First-principles data

Calculations on GaHgHf in P-6m2, No. 187 with PW91 yield a calculated band gap of 0.0 eV.
With RPBE, we obtain for InScCdO4 in R3m, No. 160 (+3% uniaxial strain along [0001]) a calculated band gap of 1.2 eV.